Computed values

SevenNet-0 (machine-learned potential) run on RbAgGaF6 (C2) (remark: doubtful) finished: formation energy per atom = -2.18 eV atom⁻¹
TM run on tetragonal Pu₂Pt₂In intermetallic (P4/mbm) (remark: not the ground state; doubtful: it includes the strain energy of another functional's geometry) finished: formation energy per atom = -0.80 eV atom⁻¹
r²SCAN+D4+SOC run on orthorhombic cesium gold telluride (CsAuTe) (Pmma) (remark: doubtful: it includes the strain energy of another functional's geometry) finished: formation energy per atom = -0.77 eV atom⁻¹
r²SCAN+D3(BJ) run on trigonal silver rhodium bromide (Ag₂RhBr₆) (P3̄1m) finished: formation energy per atom = -0.61 eV atom⁻¹
DFT (PBEsol) run on monoclinic Cl1 Eu1 O3 Ti1 (C2/m) finished: formation energy per atom = -2.93 eV atom⁻¹
DFT (PBEsol) run on tetragonal Ta₃Nb₄Rh intermetallic (P4/mmm) finished: formation energy per atom = -0.12 eV atom⁻¹
DFT (PBEsol) run on monoclinic Ca1 Ge2 O8 Pb3 (C2) finished: formation energy per atom = -1.71 eV atom⁻¹
HSE06 hybrid DFT run on orthorhombic ordered In₀.₂Ga₀.₂Al₀.₆P (Imm2) finished: formation energy per atom = -0.60 eV atom⁻¹
r²SCAN+rVV10 run on monoclinic hafnium molybdenum carbide (Hf₂Mo₂C₃) (C2/m) finished: formation energy per atom = -0.69 eV atom⁻¹
SevenNet-0 (machine-learned potential) run on Ni5Cu (P4/mmm) finished: formation energy per atom = 0.03 eV atom⁻¹
MACE-MPA-0 (machine-learned potential) run on triclinic Al2 As5 Sc4 Se1 (P1) finished: formation energy per atom = -0.98 eV atom⁻¹
DFT (PBEsol) run on orthorhombic La₆ZnIn₅ intermetallic (Cmmm) finished: formation energy per atom = -0.48 eV atom⁻¹
MACE-MPA-0 (machine-learned potential) run on monoclinic Ge1 Hf2 Si1 Ti1 (Cm) finished: formation energy per atom = -0.64 eV atom⁻¹
r2SCAN meta-GGA run on rhombohedral BaSr₂Cu intermetallic (R3̄m) finished: formation energy per atom = 0.07 eV atom⁻¹
r2SCAN meta-GGA run on monoclinic C1 Ge6 Si1 (Cm) finished: formation energy per atom = 0.27 eV atom⁻¹
DFT (PBEsol) run on rhombohedral ordered Ba₃Mo₀.₅W₁.₅O₉ (R3) finished: formation energy per atom = -2.72 eV atom⁻¹
HSE06 hybrid DFT run on orthorhombic ordered CdS₀.₅Se₀.₅ (Pmmn) (remark: doubtful: it includes the strain energy of another functional's geometry) finished: formation energy per atom = -0.63 eV atom⁻¹
r²SCAN+rVV10 run on SbAsO3 (P21/c) (remark: doubtful: it includes the strain energy of another functional's geometry) finished: formation energy per atom = -1.43 eV atom⁻¹
r2SCAN meta-GGA run on monoclinic Cd3 Mg3 S1 Se1 Te4 (Cm) finished: formation energy per atom = -0.92 eV atom⁻¹
HSE06 hybrid DFT run on orthorhombic scandium orthotantalate (Pmn2₁) finished: formation energy per atom = -3.26 eV atom⁻¹
r2SCAN meta-GGA run on monoclinic Mn₃Pd₇ intermetallic (C2/m) (remark: not the ground state; doubtful: it includes the strain energy of another functional's geometry) finished: formation energy per atom = -0.40 eV atom⁻¹
r2SCAN meta-GGA run on In2SnSe (I-42d) finished: formation energy per atom = -0.31 eV atom⁻¹
SCAN run on Hf3ZrBi2P2 (P3m1) (remark: doubtful: it includes the strain energy of another functional's geometry) finished: formation energy per atom = -0.94 eV atom⁻¹
WC run on orthorhombic ordered LaCu₄Al₀.₅In₀.₅ (Immm) (remark: doubtful: it includes the strain energy of another functional's geometry) finished: formation energy per atom = -0.19 eV atom⁻¹